Simulation summary

When single W atom on free-standing ML 1T-HfS₂ with a top-bottom S vacancy pair at the shortest possible separation is calculated with r²SCAN+rVV10 (remark: not checked against measurements), the trans-sheet penetration energy barrier measured from the as-landed position is 1.42 eV.
When the gas-phase dissociative ionization e⁻ + CoOCl → CoO + Cl⁺ + 2 e⁻ is calculated with CCSD(T)//ωB97X-D3(BJ) (remark: not checked against measurements; some of this molecule's thresholds have a large triples correction), the thermodynamic energy threshold E_thr at 0 K is 16.93 eV.